Simulation summary

strontium zinc palladium oxide Sr3ZnPdO6 (space group R-3c), O self-interstitial (O_i), at the defect's most favorable μ limit
functional: r²SCAN with HSE06 band edges
formation energy at the VBM for charge state +1: 1.22 eV
formation energy at the VBM for charge state -1: 4.78 eV
formation energy at the VBM for charge state -2: 7.51 eV

ordered Ga0.75Al0.25P (space group P-43m), Mg atom occupying an Al lattice site (Mg_Al)
functional: DD-RSH-CAM
(0/−) acceptor level above the valence band: 0.08 eV
(0/−) acceptor level below the conduction band: 2.30 eV

Mg2O4Si(10-10) (space group P-3m1), SiO-terminated, with 2 O beneath, from the bulk band edges
functional: DFT-HSE06
IP: 9.12 eV

AgIn3Sb2Te2 (space group P-4m2), (101) surface, ending in Sb over In and Te and, on the other side, ending in In over Sb and Ag
functional: r²SCAN+rVV10
surface energy γ̄ (mean of top and bottom surfaces): 0.59 J/m²
mean tensile surface stress τ (in-plane average): 0.3 N/m

Ag2In2SSe3 (space group C2), In vacancy defect (Vac_In)
functional: r²SCAN+rVV10 with HSE06 band edges
remark: further charges may be stable
(−/3−) transition level above the valence band: 1.06 eV
(−/3−) transition level below the conduction band: 0.11 eV

tetragonal BMo, B–Mo antisite pair, charge: 0
functional: DFT-r2SCAN
remark: ends as another defect, in which an exchanged atom lies far from the site that it was given
E_f (close antisite pair): 8.40 eV

AgInTe2 (space group I-42d), Sn on In's site
functional: DFT-HSE06
(+/0) donor level above the valence band: 0.87 eV
(+/0) donor level below the conduction band: 0.12 eV

Ba3O13P4(010) (space group P-1), terminated by half a layer of Ba, with O beneath, from the bulk band edges
functional: DFT-r2SCAN
IP: 5.84 eV

intermetallic AuSn4(101) (space group I41/a), terminated by half a layer of Sn, with Sn, Sn, Sn and Au beneath
functional: DFT-r2SCAN
WF: 4.24 eV

magnesium mercury telluride MgHg2Te3 (space group Cmc21), (110) facet, Hg2Te2-terminated, with MgHgTe2 beneath, from the bulk band edges
functional: r²SCAN+rVV10
IP: 5.34 eV

SnSiS3 (space group P21/c), (110) surface, ending in Sn over 3 S
functional: r²SCAN+rVV10
perpendicular relaxation of the outermost tin atoms away from the slab's central plane: -1.86 Å

3R-CuO2Sc(11-20), CuO2Sc-terminated, with CuO2Sc beneath
functional: DFT-r2SCAN
directionally averaged tensile surface stress: 0.1 N/m

BCMn2Sc(100) (space group Cmcm), BCMn2Sc-terminated, with BCMn2Sc beneath
functional: DFT-r2SCAN
directionally averaged tensile surface stress: 0.2 N/m

CoAs2 (space group P21/c), (010) surface, ending in As over Co
functional: DFT-r2SCAN
perpendicular relaxation of the outermost arsenic atoms away from the slab's central plane: 0.01 Å

magnesium beryllium oxide MgBeO2 (space group Pna21), Li atom occupying a Mg lattice site (Li_Mg)
functional: r²SCAN with HSE06 band edges
remark: further charges may be stable
(0/−) acceptor level above the valence band: 1.84 eV
(0/−) acceptor level below the conduction band: 4.71 eV

SrCd2As2 (space group P-3m1), (0001) surface, ending in Cd over As
functional: r²SCAN+rVV10
directionally averaged tensile surface stress: 0.4 N/m